underdense amorphous InGaZnO<sub>4</sub> of density 4.75 g/cm³, O atom (bonded to 1 In and 2 Ga; 3.08 Å from the defect) at an O vacancy (charge 0; the missing O was bonded to 1 In, 1 Ga and 1 Zn; nearest metals In at 1.7 Å, Ga at 1.7 Å, Zn at 2.4 Å, Ga at 3.0 Å and Zn at 3.7 Å) by r²SCAN (remark: not checked against measurements; a learned potential made the glass; with the core hole its sign may differ) → O 1s BE shift (initial state only) vs. mean O BE of the defect-free film 0.01 eV, change in the atom's initial-state O 1s binding energy on introducing the defect -0.10 eV